orthorhombic Ba$_{2}$TiPbO$_{6}$ in Amm2, No. 38 by DFT-HSE06 → crystallographic density D$_{x}$ 7.193 g cm⁻³, avg. NN distance r$_{NN}$ 2.122 Å, lattice constant a 8.126 Å, unit-cell parameter b 5.930 Å, unit cell dimension c 5.995 Å, ⟨d⟩ from the Pb site to its 6 NNs 2.129 Å
hexagonal ordered Na$_{0.5}$Li$_{0.5}$NbO$_{2}$ in P$\bar{6}$m2, No. 187, periodic 2/2 multilayer by DFT-PBEsol → crystallographic density D$_{x}$ 5.745 g cm⁻³, avg. NN distance r$_{NN}$ 2.148 Å, lattice constant a 2.919 Å, unit cell dimension c 21.91 Å, mean interatomic distance between lithium and its 6 nearest neighbouring atoms 2.117 Å, mean interatomic distance between sodium and its 6 nearest neighbouring atoms 2.316 Å
monoclinic ordered Mg$_{0.4}$Zn$_{0.4}$Cd$_{0.2}$O in Cm, No. 8 by DFT-r2SCAN → crystallographic density D$_{x}$ 4.909 g cm⁻³, avg. NN distance r$_{NN}$ 1.988 Å, lattice constant a 17.18 Å, unit-cell parameter b 3.275 Å, unit cell dimension c 4.644 Å, lattice angle β of the conventional cell 105.7 °
cubic Zn$_{3}$PbTe$_{4}$ in P$\bar{4}$3m, No. 215 by DFT-r2SCAN → crystallographic density D$_{x}$ 5.741 g cm⁻³, avg. NN distance r$_{NN}$ 2.744 Å, lattice constant a 6.417 Å, mean interatomic distance between zinc and its 4 nearest neighbouring atoms 2.700 Å, mean interatomic distance between lead and its 4 nearest neighbouring atoms 3.054 Å
hexagonal YCuSi in P$\bar{6}$2m, No. 189 by DFT-PBEsol → crystallographic density D$_{x}$ 5.740 g cm⁻³, avg. NN distance r$_{NN}$ 2.669 Å, lattice constant a 6.662 Å, unit cell dimension c 4.076 Å, ⟨d⟩ from the Cu site to its 12 NNs 2.891 Å
monoclinic ordered Si$_{0.25}$Ge$_{0.75}$O$_{2}$ in C2/m, No. 12 by DFT-r2SCAN → crystallographic density D$_{x}$ 5.809 g cm⁻³, avg. NN distance r$_{NN}$ 1.821 Å, lattice constant a 8.691 Å, unit-cell parameter b 5.644 Å, unit cell dimension c 4.359 Å, lattice angle β of the conventional cell 90.19 °
rhombohedral Al$_{3}$B$_{2}$As$_{4}$Sb in R3m, No. 160 by DFT-r2SCAN → crystallographic density D$_{x}$ 4.272 g cm⁻³, avg. NN distance r$_{NN}$ 2.274 Å, lattice constant a 3.837 Å, unit cell dimension c 47.93 Å, ⟨d⟩ from the Al site to its 4 NNs 2.457 Å
orthorhombic ZrMoNiSi$_{3}$ in Amm2, No. 38 by DFT-r2SCAN → crystallographic density D$_{x}$ 6.104 g cm⁻³, avg. NN distance r$_{NN}$ 2.496 Å, lattice constant a 3.642 Å, unit-cell parameter b 3.668 Å, unit cell dimension c 13.45 Å, ⟨d⟩ from the Mo site to its 10 NNs 2.591 Å